* LiC12 in P6/mmm, sheet, 1 layer: PBE+D3(BJ) ⟨dNN⟩ 1.501 Å, thickness d from the bottommost to the topmost atom 3.708 Å, lattice parameter a 4.292 Å
* NbSSe in P-3m1, no. 164, ultrathin sheet, 4 layers: PBE+D3(BJ) ⟨dNN⟩ 2.505 Å, thickness d from the bottommost to the topmost atom 21.47 Å, average spacing between neighboring layers 6.051 Å
* SnP3 in R-3m, (10-11) surface, 5.4 Å film: PBEsol ⟨dNN⟩ 2.305 Å, film thickness t from the outermost nuclear positions 2.738 Å, min. internuclear distance 2.188 Å
* Cu3Au-type Rh3Hf, (111) facet, 11.2 Å film: r2SCAN ⟨dNN⟩ 2.709 Å, film thickness t from the outermost nuclear positions 8.936 Å, min. internuclear distance 2.670 Å
* Ca, (110)-cut slab, about 14 Å thick, with Sr for the outermost Ca: PBEsol ⟨dNN⟩ 3.820 Å, thickness d from the bottommost to the topmost atom 11.92 Å, nearest-neighbour separation between a substitutional atom and the host film 3.979 Å
* NiCuSrAs2 in I-4m2, no. 119, (100) facet, 4.1 Å film: PBEsol ⟨dNN⟩ 2.453 Å, film thickness t from the outermost nuclear positions 3.090 Å, min. internuclear distance 2.321 Å
* TiSi2, (010)-cut slab, about 8 Å thick, with Al for the outermost Si: LDA ⟨dNN⟩ 2.487 Å, thickness d from the bottommost to the topmost atom 7.334 Å, nearest-neighbour separation between a substitutional atom and the host film 2.525 Å
* ZrGeO4 in I41/a, (001) surface, 13.2 Å film: PBEsol ⟨dNN⟩ 1.836 Å, film thickness t from the outermost nuclear positions 12.33 Å, min. internuclear distance 1.780 Å
* FeZrRbAs2 in I-4m2, no. 119, (100) facet, 6.3 Å film: PBEsol ⟨dNN⟩ 2.678 Å, film thickness t from the outermost nuclear positions 4.945 Å, min. internuclear distance 2.357 Å
* Zn5SSe4 in I-4m2, no. 119, (100) facet, 4.0 Å film: PBEsol ⟨dNN⟩ 2.331 Å, film thickness t from the outermost nuclear positions 2.690 Å, min. internuclear distance 2.233 Å
* ZnGaInO4 in R3m, no. 160, (11-20) facet, 5.0 Å film: PBEsol ⟨dNN⟩ 1.936 Å, film thickness t from the outermost nuclear positions 3.555 Å
* orthorhombic CoMnSi in Pnma, no. 62, (100) facet, 11.4 Å film: PBE ⟨dNN⟩ 2.320 Å, film thickness t from the outermost nuclear positions 10.73 Å, min. internuclear distance 2.193 Å
* monoclinic NiP2, (001) facet, 9.7 Å film: r2SCAN ⟨dNN⟩ 2.178 Å, film thickness t from the outermost nuclear positions 8.526 Å, min. internuclear distance 2.138 Å
* MnV2 in P-3m1, no. 164, (0001) facet, 10.4 Å film: PBE (remark: doubtful) ⟨dNN⟩ 2.445 Å, film thickness t from the outermost nuclear positions 9.151 Å, min. internuclear distance 2.420 Å
* AlGa2N3 in Imm2, no. 44, (010) facet, 9.5 Å film: PBE ⟨dNN⟩ 1.897 Å, film thickness t from the outermost nuclear positions 7.903 Å, min. internuclear distance 1.854 Å
* D022 Ni3V, (100) facet, 3.5 Å film: PBE ⟨dNN⟩ 2.365 Å, film thickness t from the outermost nuclear positions 1.863 Å, min. internuclear distance 2.338 Å